Task: estimate the r2SCAN meta-GGA result for LaPtSi (I4₁md).
Answer: D(EF) 0.63 per eV per atom

Q: What does r2SCAN+rVV10 give for Hf₂S₃Se (P3̄m1)?
A: The calculated Eg is 1.04 eV.

Q: What does r2SCAN shifted to the HSE06 gap give for Cr₃Na₃NiS₈ (R3̄m)?
A: The calculated excess of the optical onset over the energy gap is 0.31 eV, the direct optical absorption onset E_onset at 10 μm⁻¹ is 1.62 eV, the α_dir(589 nm) is 17 per μm and the ideal PCE at 0.5 μm absorber thickness (direct transitions only) is 22.9 %.

Q: What does r2SCAN meta-GGA give for CrMnNbTa (P4mm)?
A: The reflectance at 450 nm is 60 %, the reflectance at 550 nm is 56 %, the reflectance at 633 nm is 55 % and the reflectance at 650 nm is 55 %.